Computed values

compound & space group & functional & remark & result \\
\hline
Na2HfF6 & P-3m1 & r²SCAN & without LO-TO splitting & highest Γ-point phonon frequency 618 cm^-1 \\
Be$_{2}$GaLiS$_{4}$ & I-42m, no. 121 & r²SCAN & - & static dielectric constant ε$_{0}$ 8 \\
O$_{4}$Sn$_{2}$Ti & P4$_{2}$/mbc, no. 135 & r2SCAN+rVV10 & - & electron effective mass for density of states calculations 1.93 m_e; electron effective mass in the lightest direction 1.06 m_e; electron effective mass in the heaviest direction 3.73 m_e; energy separation to the next conduction band at the CBM 0.15 eV; DOS effective mass m$_{d}$* for holes 2.77 m_e; m$_{h}$* along the lightest direction 1.00 m_e \\
AlInO$_{3}$ & P6$_{3}$/mmc, no. 194 & an independent-particle absorption spectrum (r2SCAN+rVV10, shifted to G0W0's gap) & - & constringence 57.0; difference in optical absorption threshold between polarizations 0.66 eV; theoretical maximum solar cell efficiency for a film 500 nm thick 0.0 %; abs. coeff. (230 nm) 3.17 per μm; birefringence value (Δn) at λ = 230 nm 0.056; index of refraction n for 230 nm light 2.04 \\
HfNW$_{2}$ & I4/mmm, no. 139 & r²SCAN & - & V/N 14 Å³ per atom \\
GeMgSnTe$_{3}$ & P3m1, no. 156 & HSE06 & - & calculated minimum direct band gap 0.86 eV \\
HfFeRu2 & Fm-3m & phonons alone in PBEsol, with the spins held in order, at 300 K & - & resistivity due to electron-phonon scattering at 300 K 15.48 uOhm cm; electron MFP for e-ph scattering ℓ$_{e}$-ph(300 K) 28.5 nm \\
KFeSe2 & C2/c & r²SCAN & - & ΔH$_{f}$ -0.9 eV per atom \\